We ran AM05 on Ba5Ga5Cd in P-6m2 and found that its electronic DOS in a window of about ±0.4 eV centered on the Fermi energy is 0.603 states/eV per atom.

When Ti3PtS4Te4 in P2/m is calculated with rev-vdW-DF2, the electronic DOS in a window of about ±0.4 eV centered on the Fermi energy is 0.525 states/eV per atom.

We ran rev-vdW-DF2 on W3VS3Se5 in P3m1 and found that its electronic DOS in a window of about ±0.4 eV centered on the Fermi energy is 0.249 states/eV per atom, its spin polarisation in the vicinity of the Fermi level is -16.13 % and its largest on-site spin moment is 0.640 Bohr magnetons.

We ran rVV10 on As2Ge3S3Te3 in R3m and found that its electronic DOS in a window of about ±0.4 eV centered on the Fermi energy is 0.230 states/eV per atom.

We ran optB88-vdW on CaAgBr4 in I4/mcm and found that its electronic DOS in a window of about ±0.4 eV centered on the Fermi energy is 0.425 states/eV per atom.

We ran OFR2 on Mo2Co5NiAl4 in I4/mmm and found that its electronic DOS in a window of about ±0.4 eV centered on the Fermi energy is 0.641 states/eV per atom.

When ZrNbMo2Cr4C4 in I4mm (at 5 GPa) is calculated with r2SCAN, the electronic DOS in a window of about ±0.4 eV centered on the Fermi energy is 0.590 states/eV per atom.

When VSiC2 in P3m1 (-1% uniaxial strain along [11-20]) is calculated with HSE06, the electronic DOS in a window of about ±0.4 eV centered on the Fermi energy is 0.212 states/eV per atom.

We ran HSE06 on WCu6Ti5 in Cmmm and found that its electronic DOS in a window of about ±0.4 eV centered on the Fermi energy is 0.680 states/eV per atom.

When Hf5Se9Te in P3m1 (+2% biaxial strain in the (0001) plane, other dimensions held) is calculated with TM, the electronic DOS in a window of about ±0.4 eV centered on the Fermi energy is 0.175 states/eV per atom.

When CrRu2ZnCd in Pmmn is calculated with r2SCAN, the electronic DOS in a window of about ±0.4 eV centered on the Fermi energy is 0.738 states/eV per atom.

We ran mBEEF on ZrNiGe in Pnma (+2% uniaxial strain along [100]) and found that its electronic DOS in a window of about ±0.4 eV centered on the Fermi energy is 0.430 states/eV per atom.

We ran MS-PBEl on Mn3Au11 in C2/m and found that its electronic DOS in a window of about ±0.4 eV centered on the Fermi energy is 0.287 states/eV per atom, its spin polarisation in the vicinity of the Fermi level is -4.14 % and its largest on-site spin moment is 4.151 Bohr magnetons.

We ran r2SCAN+D3(BJ) on Hf3TaS2Se4Te2 in P3m1 and found that its electronic DOS in a window of about ±0.4 eV centered on the Fermi energy is 0.390 states/eV per atom.

We ran r2SCAN+D3(BJ) on ZnHg3P8 in C2/m and found that its electronic DOS in a window of about ±0.4 eV centered on the Fermi energy is 0.163 states/eV per atom.

When ZrHfGaC in P3m1 (on the lattice of ZrNbGaC) is calculated with r2SCAN+rVV10, the electronic DOS in a window of about ±0.4 eV centered on the Fermi energy is 0.330 states/eV per atom.